Calculated properties

At the hybrid DFT (HSE06) level, CsCu2Cl2I [P21/m] shows a volume per atom of 30.9 A^3/atom.

According to BEEF-vdW, rhombohedral Te2Zr [R-3m] (-0.5% biaxial strain in the (0001) plane) has a volume per atom of 33.3 A^3/atom.

According to DFT (r2SCAN), orthorhombic C4MoTa2V [Pmm2] has a volume per atom of 10.7 A^3/atom.

At the OFR2 level, Ag2CdI4 [I-42m] (+1.2% biaxial strain in the (100) plane) shows a volume per atom of 36.5 A^3/atom.

According to HISS+SOC, Mo4C3Si [Pmm2] has a volume per atom of 11.2 A^3/atom.

At the DFT (r2SCAN) level, trigonal CuSbSn [P3m1] shows a volume per atom of 23.5 A^3/atom.

According to DFT (LDA), orthorhombic HfNW2 [Cmmm] has a volume per atom of 14.0 A^3/atom.

According to rev-vdW-DF2, trigonal ordered W0.5Mo0.5S1.5Se0.5 [P3m1] (+3.6% uniaxial strain along [0001]) has a volume per atom of 19.2 A^3/atom.